Simulation summary

r²SCAN run on amorphous 4:2:3 indium-gallium-zinc oxide, O atom (bonded to 3 In; 3.98 Å from the defect) at interstitial H (charge -1; as H on metal; nearest metals Zn at 1.8 Å, In at 1.9 Å, Zn at 3.0 Å, Zn at 3.1 Å and In at 3.2 Å) (remark: not checked against measurements; a learned potential made the glass; usually not the lowest form at this charge; without the cell's charged background, about 0.2 eV higher per unit of positive charge; with the core hole its sign may differ) finished: initial-state chemical shift of the O 1s binding energy from its mean in the defect-free film = -0.44 eV, ΔEB(O 1s, initial state) with respect to the same site in the defect-free cell = -0.25 eV
r2SCAN on r2SCAN+rVV10 geometries run on O-covered Ir(111) (0.25 ML, fcc sites, 2×2), Cl atom (bonded to 2 Ir of the surface) of reacted SiCl4 (split into Cl3Si (on Ir and O) and Cl (on Ir)), coverage 0.98 × 10¹⁴ cm⁻² (remark: other products may be lower) finished: Q_Bader of Cl (ground state) = -0.35 e, final-state Bader charge of Cl, including the core-hole charge = 0.03 e, extra electrons in the adsorbate's Bader volumes with the core hole relative to the ground state (overestimate of charge transfer) = 0.63
ωB97M-V without VV10//ωB97X-D3(BJ) run on gaseous MoF(OH), name: fluoro(hydroxo)molybdenum (remark: not checked against measurements) finished: isotropic static electronic polarizability = 7.54 Å³
HSE run on interstitial O near the a-Al2O3/a-InGaZn4O7 interface, 2.5 Å into the amorphous InGaZn4O7 from interface 2, bonded to 3 In at charge 0, bonded to 3 In at charge -2, Fermi level at the VBM of amorphous InGaZn4O7, against O2 molecules (remark: one site in one model; includes a wider rearrangement of the stack; not converged with the cell's size; not checked against measurements) finished: formation energy (q = -2) = 4.61 eV
r²SCAN run on non-crystalline In-Ga oxide of metal composition In:Ga = 1:1, O atom (bonded to 2 In and 1 Ga at 1.84 to 2.20 Å), pristine, quenched model 4 (remark: such values missed their lab check; a learned potential made the glass) finished: oxygen-17 quadrupolar coupling C_Q = 2.75 MHz, asymmetry ηQ of the quadrupole coupling tensor = 0.84
RPBE//rev-vdW-DF2 run on atomic chlorine adsorbed on the Si-terminated (210) surface of TiSi (b < c < a setting) (remark: the same calculation in rev-vdW-DF2 missed its lab check) finished: adsorbate binding energy (negative = attractive) = -3.31 eV, E_form using HCl gas and H2 gas as references = -1.11 eV
rev-vdW-DF2 with HSE06 band edges run on tetragonal rutile tin dioxide, carbon at the oxygen position (C(O)), Δμi = 0 for all elements, relative to the elemental phases (remark: an unsure finite-size correction; not checked against measurements) finished: formation energy with the Fermi level at midgap = 3.66 eV, ground-state defect charge for EF − EV = Eg/2 = 4 e
r2SCAN+rVV10 run on Pca2_1 ZrO2:(Ga,Sc) with 3.12% Ga and 3.12% Sc on the cation sublattice and 1.56% charge-compensating V_O on the O sublattice, at zero stress, one Zr30GaScO63 SQS realization, spatially uniform switching, roles of polar and spacer layers exchanged finished: transition-state cell volume normalized per cation site = 33.89 Å³, calculated Eg (at the transition state) = 4.10 eV
transition-state theory on optB88-vdW//r2SCAN+rVV10 run on methylated a-SiO2 slab modeling SiOCH, bearing 2.8 Si-CH3 groups and 1.4 OH groups per nm², tricarbonyl(trimethylenemethane)ruthenium adsorbed on a full inhibitor layer of (dimethylamino)trimethylsilane (bound by SiMe3(NMe2) + H* → SiC3H9* + C2H7N; 0.7 per nm²), 1.45 nm² surface unit cell (remark: not checked against measurements; one patch of a glass that a learned potential made; the slab may have a lower form; with estimated vibrations) finished: 150 °C rate constant for desorption as the intact molecule, as log10(k/s⁻¹) = 10.1, 250 °C rate constant for desorption as the intact molecule, as log10(k/s⁻¹) = 11.5, 350 °C rate constant for desorption as the intact molecule, as log10(k/s⁻¹) = 12.5
r2SCAN+rVV10 run on adsorption system of GaCl on hydroxylated Al2O3(0001) (α phase), 15.3 bridging OH nm^-2, adsorbed without dissociation, 0.73/nm² (remark: partly dissociated, with a bond stretched by over 18%) finished: net Bader charge of the adsorbate = -0.03 e, vacuum-level change caused by the adsorbate = 1.14 eV
RPBE run on adsorbed Ru monomer on Co(0001) stretched biaxially by 1.5% finished: nearest Co neighbor distance at the minimum-energy binding site = 2.36 Å, height h at the preferred adsorption site, above the top atom of the clean surface = 1.81 Å, q_Bader at the most stable adsorption site = -0.13 e, absolute Hirshfeld spin moment of the adatom at its most stable site = 2.06 μ_B, hcp-site energy referenced to the fcc site = -0.080 eV
binary-encounter-Bethe (BEB) theory on Hartree-Fock orbitals with an ωB97M-V threshold run on gaseous Sn(NHMe)(NEtMe), name: (ethylmethylamido)(methylamido)tin (remark: not checked against measurements) finished: ⟨σ_ion v⟩ for Maxwellian electrons at kT_e = 2 eV = 1.4e-15 m³/s, ⟨σ_ion v⟩ for Maxwellian electrons at kT_e = 3 eV = 7.7e-15 m³/s, ⟨σ_ion v⟩ for Maxwellian electrons at kT_e = 5 eV = 3.7e-14 m³/s, ⟨σ_ion v⟩ for Maxwellian electrons at kT_e = 10 eV = 1.6e-13 m³/s